Computed values

BaLaAgS₃ [No. 63], Bi-on-S substitution (Bi_S) (5-fold site), 1 out of 18 by HSE -> total spin magnetic moment of the cell 1 μ_B, highest spin moment of any atom 0.320 μ_B